DFT results

monoclinic HfO$_2$, copper–sulfur complex (Cu$_{i}$–S$_{O}$), charge 0, spin 1/2, on the O site with 3 Hf at a mean 2.08 Å, about C1 symmetry, nucleus: Cu with 2 O at 1.98 to 2.31 Å, 1 S at 2.20 Å and 4 Hf at 2.65 to 2.84 Å, part of the defect and with the most spin
functional: hybrid DFT (HSE06)
remark: transition-metal guests' couplings missed their lab check; this charge is never the stable one
⁶³Cu A-tensor eigenvalue with the smallest absolute value: 2036 MHz
intermediate-magnitude principal value of the ⁶³Cu hyperfine tensor: 2062 MHz
largest-magnitude principal ⁶³Cu HFCC: 2181 MHz
A$_{iso}$^core(⁶³Cu): 11.0 MHz

α-quartz SiO2 (space group P3221), Hf on Si's site next to interstitial Cu, charge +2, spin 1/2, about C1 symmetry, nucleus: Cu with 4 O at 1.89 to 2.24 Å, part of the defect and with the most spin
functional: hybrid DFT (HSE06)
remark: transition-metal guests' couplings missed their lab check; much of the isotropic part may be the PAW potential's error; the orbital term is left out, and may be large
⁶³Cu A-tensor eigenvalue with the smallest absolute value: -57.2 MHz
intermediate-magnitude principal value of the ⁶³Cu hyperfine tensor: -493 MHz
largest-magnitude principal ⁶³Cu HFCC: 545 MHz
A$_{iso}$^core(⁶³Cu): -234 MHz

hexagonal La$_2$O$_3$ (space group P-3m1), copper-on-lanthanum substitution (Cu$_{La}$), charge +1, spin 1/2, about C1 symmetry, nucleus: Cu with 4 O at 1.84 to 1.88 Å and 2 La at 3.21 Å, part of the defect, 3.65 Å from the atom with the most spin
functional: hybrid DFT (HSE06)
remark: transition-metal guests' couplings missed their lab check; a lower, rearranged state exists
⁶³Cu A-tensor eigenvalue with the smallest absolute value: 0.89 MHz
intermediate-magnitude principal value of the ⁶³Cu hyperfine tensor: -1.86 MHz
largest-magnitude principal ⁶³Cu HFCC: -2.21 MHz
A$_{iso}$^core(⁶³Cu): 0.16 MHz